{"formula": "single iridium atom on the (100) face of tungsten", "xc": "transition-state theory on RPBE with r2SCAN+rVV10's prefactor", "remark": "the same calculation in r2SCAN+rVV10 missed its lab check on barriers", "single-path hopping rate in the most favorable direction at 25 °C [s⁻¹]": 4.4e-08, "single-path hopping rate in the most favorable direction at 100 °C [s⁻¹]": 0.00039, "single-path hopping rate in the most favorable direction at 250 °C [s⁻¹]": 12, "single-path hopping rate in the most favorable direction at 400 °C [s⁻¹]": 3800}
{"formula": "isolated Ru atom on TiN(111) capped with a complete layer of O on the lattice sites of the next N layer", "xc": "transition-state theory on r2SCAN+rVV10", "remark": "this method missed its lab check on barriers; an idealized termination", "single-path hopping rate in the most favorable direction at 25 °C [s⁻¹]": 2.5, "single-path hopping rate in the most favorable direction at 100 °C [s⁻¹]": 730, "single-path hopping rate in the most favorable direction at 250 °C [s⁻¹]": 460000, "single-path hopping rate in the most favorable direction at 400 °C [s⁻¹]": 1.6e+07}
{"formula": "a single Cu adatom on two layers of pseudomorphic Co on Cu(111)", "xc": "transition-state theory on PBEsol", "remark": "not checked against measurements; the added element's arrangement is assumed", "single-path hopping rate in the most favorable direction at 25 °C [s⁻¹]": 6.2e+10}
{"formula": "single Cu atom adsorbed on a pseudomorphic Pt bilayer on Ru(0001)", "xc": "transition-state theory on PBEsol with r2SCAN+rVV10's prefactor", "remark": "not checked against measurements; the added element's arrangement is assumed; only a scale, as the barrier is under 3 kT", "single-path hopping rate in the most favorable direction at 400 °C [s⁻¹]": 1.5e+11}
{"formula": "Mo monomer on Co(0001) with a quarter of the first-layer atoms replaced by In", "xc": "transition-state theory on r2SCAN+rVV10 with RPBE's prefactor", "remark": "not checked against measurements; the adatom is metastable, as it's lower once it enters or rearranges the surface; the added element's arrangement is assumed", "single-path hopping rate in the most favorable direction at 25 °C [s⁻¹]": 1.8e-05, "single-path hopping rate in the most favorable direction at 100 °C [s⁻¹]": 0.048, "single-path hopping rate in the most favorable direction at 250 °C [s⁻¹]": 390, "single-path hopping rate in the most favorable direction at 400 °C [s⁻¹]": 58000}
{"formula": "Ni/H/Si(100)-(2×1) (single Ni adatom, one H per dimer atom)", "xc": "transition-state theory on HSE06//r2SCAN+rVV10 with r2SCAN+rVV10's prefactor", "remark": "the same calculation in r2SCAN+rVV10 missed its lab check on barriers; the adatom is metastable, as it's lower once it enters or rearranges the surface; it lies within the top layers, so is no ordinary adatom", "single-path hopping rate in the most favorable direction at 25 °C [s⁻¹]": 1e-07, "single-path hopping rate in the most favorable direction at 100 °C [s⁻¹]": 0.0011, "single-path hopping rate in the most favorable direction at 250 °C [s⁻¹]": 46, "single-path hopping rate in the most favorable direction at 400 °C [s⁻¹]": 17000}
{"formula": "Cu monomer on Ta(110) with a quarter of the first-layer atoms replaced by Pt", "xc": "transition-state theory on PBEsol with r2SCAN+rVV10's prefactor", "remark": "not checked against measurements; the added element's arrangement is assumed", "single-path hopping rate in the most favorable direction at 25 °C [s⁻¹]": 11000, "single-path hopping rate in the most favorable direction at 100 °C [s⁻¹]": 540000, "single-path hopping rate in the most favorable direction at 250 °C [s⁻¹]": 4.4e+07, "single-path hopping rate in the most favorable direction at 400 °C [s⁻¹]": 5e+08}
{"formula": "isolated Ru adatom on Rh(111) under 3% biaxial compressive strain", "xc": "transition-state theory on PBEsol", "remark": "not checked against measurements", "single-path hopping rate in the most favorable direction at 25 °C [s⁻¹]": 8.6e+09, "single-path hopping rate in the most favorable direction at 100 °C [s⁻¹]": 2.6e+10, "single-path hopping rate in the most favorable direction at 250 °C [s⁻¹]": 9.2e+10}